Calculated properties

Compound  Symmetry  Functional  Bulk modulus B [GPa]
LaTaO4  P2/c  PET-OMAD-S (machine-learned potential)  110
BGa2As2Sb  P3m1  PET-OMat-S (machine-learned potential)  68
Mg2Cu3As  R-3m  PBEsol  97
dicalcium germanate  Pbam  SevenNet-0 (machine-learned potential)  125
PdAg2Ga  Fmmm  PBEsol  127
TiSi3C4  P3m1  GFN1-xTB (tight binding)  189
NbW3  Fm-3m  LDA  300
Hg4CdSeTe4  R3m  Stillinger-Weber (force field)  44